DFT results

r2SCAN run on interstitial O near the interface of SiO2 on Si0.5Ge0.5(001) strained to Si, 1.7 Å into the Si0.5Ge0.5 from interface 1, bonded to 2 Si at charge 0, bonded to 3 Si at charge -2 (remark: one site in one model; shallow levels aren't counted) finished: stable charge across the gap of Si0.5Ge0.5 = 0.00 e